DFT results

We ran r2SCAN+rVV10 on the orthorhombic PdSi(011)/orthorhombic PdGe(011) interface and found that its interfacial work of separation is 2.62 J m⁻², its shortest interfacial contact distance is 2.46 angstrom and its Φ(film) − Φ(substrate) is 0.0442 eV.
When the orthorhombic CoGe2(201)/body-centered cubic Mo(110) interface is calculated with r2SCAN+rVV10, the interfacial work of separation is 4.02 J m⁻², the shortest interfacial contact distance is 2.47 angstrom and the Φ(film) − Φ(substrate) is 0.150 eV.
We ran r2SCAN+rVV10 on Fm-3m TiN(100) on R-3m RbLuSe2(10-14) (remark: this method failed a lab check: work of separation) and found that its interfacial work of separation is 0.738 J m⁻².
We ran r2SCAN+rVV10 on the tetragonal CoGa3(001)/cubic Fe(100) interface, lattice match 2 and found that its interfacial work of separation is 3.88 J m⁻², its shortest interfacial contact distance is 2.39 angstrom and its Φ(film) − Φ(substrate) is 0.724 eV.